A sheet of BiSbSe2Te in R3m (3 layers) was studied in PET-OMAD-S+D3(BJ) (machine-learned potential), where its cleavage energy equals 0.71 J m⁻². A sheet of 1T-TaSe2 in P-3m1 (2 layers) was studied in PBE+D3(BJ), where its cleavage energy equals 0.64 J m⁻². A freestanding sheet of O3I in P-1 (thickness of 2 layers) was studied in PBE+D3(BJ), where its cleavage energy equals 0.31 J m⁻². A sheet of GaTeCl in Pnnm (2 layers) was studied in PBE+D3(BJ), where its cleavage energy equals 0.27 J m⁻². Within PBE+D3(BJ), a freestanding sheet of Sb2SeTe2 in R3m (1-layer) is found to have a cleavage energy of 0.48 J m⁻². Within PBE+D3(BJ), a freestanding sheet of SnPtS4 in C2/m (1-layer) is found to have a cleavage energy of 0.38 J m⁻². A freestanding sheet of GeSn2S3Se3 in Cm (1-layer) was studied in DFT-LDA, where its cleavage energy equals 0.31 J m⁻². Within DFT-LDA, a sheet of Ge2SSe in P21/m (3 layers) is found to have a cleavage energy of 0.51 J m⁻². Within MACE-MPA-0+D3(BJ) (machine-learned potential), a freestanding sheet of MnBi2Te4 in R-3m (thickness of 2 layers) is found to have a cleavage energy of 0.55 J m⁻². Within DFT-LDA, a freestanding sheet of alpha-TiNI (thickness of 3 layers) is found to have a cleavage energy of 0.15 J m⁻². Within vdW-DF, a freestanding sheet of brucite-type H2FeO2 (thickness of 2 layers) is found to have a cleavage energy of 0.52 J m⁻². Within PBE+D3(BJ), a freestanding sheet of HfSTe in P3m1 (thickness of 5 layers) is found to have a cleavage energy of 0.45 J m⁻².